We ran r2SCAN+rVV10 on Se8 Ta5 in C2/m and found that its net magnetic moment is 0.00 μB/atom.